Simulation summary

formula & symmetry & case & method & remark & result \\
\hline
Nb2.429Hf2.571Te4 & I4/m & random mixed crystal & r²SCAN & - & ΔHf -0.6 eV atom⁻¹ \\
gamma-Mg2GeO4 & - & N_{O} center & r2SCAN with HSE06 band edges & - & unpaired electron count at charge +1 2; unpaired electron count at charge 0 1; unpaired electron count at charge -1 0.00 \\
Hf3N4 & C2/m & (001) surface, ending in N over Hf, from the bulk band edges & HSE06 & - & E_vac − E_VBM 5.8 eV \\
ordered CuIn0.5Ga0.5O2 & P-3m1 & Va_{In} center, in the growth regime where the defect forms most readily & r2SCAN with HSE06 band edges & further charges may be stable & formation energy for EF in the middle of the band gap 3.41 eV \\